| Compound | Space group | System | Theory | Remark | Electron affinity (EA) [eV] |
|---|---|---|---|---|---|
| HfTiSnS6 | R3 | sheet, 2 layers | MS1 | doubtful: the cells may differ in a second way, such as a distortion that only some of them made, so their differences needn't come from the stated change | 5.85 |
| orthorhombic Ca2GeS4 | Fddd | (001) facet, 7.5 Å thick film | r2SCAN | - | 3.72 |
| orthorhombic Cu2GeS3 (copper germanium sulfide) | Imm2 | (100) facet, 5.6 Å thick film | r2SCAN | - | 5.06 |
| orthorhombic Al2NP | Pmc21 | (110) facet, 15.1 Å thick film | HSE06 | - | 3.48 |
| Ba2Se3 | Cmc21 | (010) surface, 17.6 Å film | LDA | - | 2.53 |
| CaH2F4 | Fddd | (010) surface, 7.5 Å film | LDA | - | 1.89 |
| monoclinic Ba2CdB2O6 | C2/m | (100) facet, 4.2 Å thick film | r2SCAN | - | 1.32 |
| orthorhombic Cs2PdS2 | Immm | (010) facet, 14.7 Å thick film | HSE12s | - | 2.49 |
| monoclinic LaPbO2Cl | P21/m | (001) facet, 15.8 Å thick film | PBEsol | - | 2.07 |
| monoclinic Sc2STe2 | Cm | two-dimensional structure, layer count 1 | r²SCAN+D3(BJ) | doubtful | 4.94 |
| BiAlO3 | - | (001)-oriented film, roughly 10 angstroms thick, using the ordered phase's crystallographic axes | PBEsol | - | 3.92 |
| monoclinic Cd3Se2Te | Cc | (010) facet, 7.6 Å thick film | PBEsol | - | 4.22 |
| rhombohedral Pb3CdTe4 | R-3m | (11-20) facet, 4.5 Å thick film | PBEsol | - | 3.80 |
| LiO | Pnma | (010) surface, 9.8 Å film | TASK | - | 1.33 |
| VCl3 | P-31m | sheet, 2 layers | r2SCAN | - | 6.12 |
| trigonal TiMn2O6 | P-31m | (10-10) facet, 16.5 Å thick film | r2SCAN | not the ground state | 5.40 |
| NaLiZnTe2 | P3m1 | (11-20) surface, 13.3 Å film | LDA | - | 3.63 |
| Mg2TaN3 | - | (100) film, about 10 Å thick ({11-20} on the underlying hexagonal axes), with Cd for the outermost Mg | HISS | - | 2.67 |
| tetragonal K3InBr4 | I4/mmm | (100) facet, 16.3 Å thick film | PBEsol | - | 2.00 |
| high-temperature La2WO6 | - | (010) facet, 8.8 Å thick film | PBEsol | - | 3.38 |
| Sn4GeSe5 | I4 | (110) surface, 13.1 Å film | LDA | - | 4.02 |
| rhombohedral Ga2Al3As2Sb3 | R3m | (11-20) facet, 4.2 Å thick film | TASK | - | 3.15 |
| GeSi3 | Pmmn | (001) surface, 21.9 Å film, hydrogen-capped | r2SCAN | - | 3.82 |
| tetragonal Mg2CdN2 | I4/mmm | (110) facet, 8.8 Å thick film | LDA | - | 4.02 |
| Al5P2Sb3 | R3m | (11-20) surface, 8.3 Å film | rMS-RPBEl | - | 4.05 |
| tetragonal Ga4AlP4As | I-4m2 | (100) facet, 5.8 Å thick film | HSE06 | - | 4.81 |
| Li9BiSb2 | Immm | (001) surface, 6.9 Å film | LAK | - | 3.33 |
| monoclinic SbGaS2Te | Cc | (010) facet, 9.3 Å thick film | r2SCAN | - | 4.64 |
| tetragonal ordered Sr0.75Ca0.25S | P4/mmm | (110) facet, 11.8 Å thick film | HSE06 | - | 1.67 |
| tetragonal Rb2NaLaF6 | I4/m | (100) facet, 12.7 Å thick film | HSE06 | - | 1.25 |
| trirutile-type nickel tantalate | - | (001) facet, 18.0 Å thick film | HSE06 | - | 4.26 |
| rhombohedral CuHfNS | R-3m | (11-20) facet, 3.6 Å thick film | HSE06 | - | 3.97 |